a (1 0 0)-oriented Te4 V1 surface (P4/mcc, tetragonal) (film 12.7 angstroms in thickness) was studied in PBEsol, where its surface energy equals 0.20 J/m².